Simulation summary

[DFT (r2SCAN)] CoSi2 in Fm-3m, F interstitial defect, another low site, F next to 2 Si, host Co displaced off the lattice sites, 1.07 Å from the nearest ideal Co site: shortest F-Si distance = 1.80 Å